We ran collision-limit rate theory on r2SCAN-D4//ωB97X-D3(BJ) on the gas-phase ligand exchange CuI + SiH3N(CH3)2 → Cu(N(CH3)2) + SiH3I (remark: not checked against measurements; no saddle was found, and the real rate may be far lower; the pair may be trapped as a complex) and found that its log10 of an upper bound on the rate constant in cm³ molecule⁻¹ s⁻¹ (100 °C, high-pressure limit) is -28.9, its log10 of an upper bound on the rate constant in cm³ molecule⁻¹ s⁻¹ (200 °C, high-pressure limit) is -24.7, its log10 of an upper bound on the rate constant in cm³ molecule⁻¹ s⁻¹ (300 °C, high-pressure limit) is -21.9 and its log10 of an upper bound on the rate constant in cm³ molecule⁻¹ s⁻¹ (400 °C, high-pressure limit) is -20.0.
We ran r2SCAN+rVV10 on the reaction MoOCl4 → MoCl4* + O* at a full inhibitor layer of butanethiol (bound by BuSH → C4H9S* + ½ H2; 5.9 per nm²) on bare Mo(110) (1.54 nm² cell) (remark: not checked against measurements; the inhibitors move aside, over an unknown barrier; the top may be a constrained point on the way into the layer) and found that its transition-state energy (relative to the separated reactants) is -0.94 eV and its shift of the transition-state energy by the inhibitor (inhibited less uninhibited surface, each at its best site) is 5.35 eV.
When an In atom (bonded to 4 O; 3.77 Å from the defect) at an O vacancy holding one H (charge +1; as H on metal; the missing O was bonded to 3 In; nearest metals In at 2.2 Å, In at 2.2 Å, In at 2.3 Å, In at 3.8 Å and In at 3.8 Å) in a-In₂O₃ is calculated with LAK on r2SCAN geometries (remark: such values missed their lab check, which had only other elements; a learned potential made the glass), the quadrupole coupling C_Q of ¹¹⁵In is -239 MHz.
When thiophene adsorbed on amorphous SiO2 with 4.1 Si-CH3 per nm² (coverage 0.69 per nm², intact) is calculated with HSE06-D3//r2SCAN+rVV10 (remark: not checked against measurements; one small patch, and a learned potential made the glass), the adsorption energy (negative if bound) is -0.71 eV.
We ran PBE0-D3(BJ) on gaseous Al(OH) and found that its dipole moment is 1.00 D, its HOMO energy is -6.63 eV, its calculated HOMO-LUMO gap is 5.72 eV, its zero-point energy is 29.6 kJ/mol, its standard entropy at 298 K is 235 J/(mol K) and its harmonic wavenumber of the strongest infrared band is 835 cm-1.
When a single Cr adatom on a clean TiN(111) slab terminated by Ti is calculated with RPBE (remark: the same calculation in r2SCAN+rVV10 missed its lab check on metal adatoms; the program warned about an electronic state; the slab's magnetism may be an artefact), the adsorption energy from the free atom (negative if bound) is -2.762 eV.
We ran harmonic transition-state theory on optB88-vdW//rev-vdW-DF2 on CCHCHCHCCC* dissociation into CCHCHCHC* and C2* on the Al/Ni-terminated NiAl(110) surface (remark: the same calculation in rev-vdW-DF2 missed its lab check on barriers) and found that its log10 of the forward rate constant in s⁻¹ (200 °C) is 2.6, its log10 of the forward rate constant in s⁻¹ (300 °C) is 4.4, its log10 of the forward rate constant in s⁻¹ (400 °C) is 5.7 and its log10 of the backward rate constant in s⁻¹ (300 °C, per site at unit coverages) is 2.6.
We ran r2SCAN meta-GGA on about 10 Å of melt-quenched Ta₂ON sandwiched between fcc Cu(111) contacts (the lowest in energy of 3 small samples, listed from the bottom up, close-packed rows parallel, the two leads twinned) (remark: a learned potential made the glass) and found that its mean Bader charge of the interlayer's Ta atoms is 1.67 e, its mean Bader charge of the interlayer's N atoms is -1.67 e and its mean Bader charge of the interlayer's O atoms is -1.30 e.
We ran rev-vdW-DF2 on cyclo[CCHCHCHCH]* → CHCHCHCHC* on Ru(101̄5) (remark: not checked against measurements) and found that its reaction energy (each species adsorbed separately) is -0.15 eV.
When RuAl (CsCl-type) Σ7(321)[1̄11] STGB with S substituted for Al (3.0 solute atoms per nm²) is calculated with r2SCAN + Landauer transport (remark: this method missed its lab check on pure metals' clean boundaries; may not be converged), the specific resistance added to the clean boundary's is -0.050 fΩ m², the specific resistance is 1.07 fΩ m², the mean electron reflection probability is 59.4 % and the Landauer conductance per area is 0.5562 ×10¹⁵ S/m².
We ran transition-state theory on HSE06-D3(BJ)//r2SCAN+rVV10 on trichloro(cyclopentadienyl)hafnium adsorbed on a full inhibitor layer of acetic acid (bound by AcOH + NH2* → C2H3O2* + NH3; 4.3 per nm²), less one molecule per cell, on amorphous Si₃N₄, surface groups: 4.3 NH₂/nm² + 4.3 NH/nm² (1.16 nm² cell) (remark: not checked against measurements; one patch of a glass that a learned potential made; the slab has a lower form; with estimated vibrations) and found that its Arrhenius activation energy of molecular desorption (250 °C) is 1.54 eV, its log10 of the rate constant of molecular desorption in s⁻¹ (150 °C) is 1.2, its log10 of the rate constant of molecular desorption in s⁻¹ (250 °C) is 4.7 and its log10 of the rate constant of molecular desorption in s⁻¹ (350 °C) is 7.1.
We ran scalar-relativistic LDA on an isolated pair of neutral Ni and Ru atoms (lowest electronic state found, relative to the separate atoms) (remark: not checked against measurements) and found that its interaction energy (1.3 Å apart) is 19.83 eV, its interaction energy (1.4 Å apart) is 9.879 eV, its interaction energy (1.5 Å apart) is 3.903 eV, its interaction energy (1.6 Å apart) is 0.355 eV, its interaction energy (1.8 Å apart) is -3.379 eV and its interaction energy (2 Å apart) is -4.431 eV.
When carbon incorporated on the germanium sublattice (C_Ge) in ordered Ge₀.₂₅Si₀.₇₅ (P4̄m2, no. 115) (an ordered alloy) is calculated with r2SCAN with HSE06 band edges (remark: this method missed its lab check), the only stable charge is 0.00 e.
We ran r2SCAN+rVV10 on wurtzite AlN alloyed with In and La at 8.33% and 8.33% of the cation sites, respectively (stress-free, one quasi-random Al40In4La4N48 cell) and found that its volume per cation site is 22.93 Å³, its c/a ratio is 1.602 and its mean internal parameter u is 0.3821.
We ran r2SCAN+rVV10 on adsorbed PCl₃ on clean CoSi₂(111) with a Si–Co–Si triple layer as the outermost layer (coverage 0.91 per nm², intact) (remark: at best metastable, as a reacted form is lower in r2SCAN+rVV10) and found that its deformation energy of the surface is 0.42 eV, its deformation energy of the adsorbate is 0.03 eV, its interaction energy of the deformed adsorbate and surface is -2.16 eV, its nonlocal dispersion term of the adsorption energy is -0.43 eV, its zero-point energy change on adsorption is 0.04 eV and its highest harmonic wavenumber of the adsorbate is 505 cm-1.
We ran rev-vdW-DF2//r2SCAN+rVV10 on RuO4 adsorbed on Si(100)-(2×1), with one OH and one H on each dimer, and every OH on the same side of the row (coverage 0.85 per nm², intact) (remark: not checked against measurements; the gap nearly closes, so it's sensitive to the cell and method; at best metastable, as a reacted form is lower in r2SCAN+rVV10; a bond of the surface opens) and found that its adsorption energy (negative if bound) is -2.45 eV.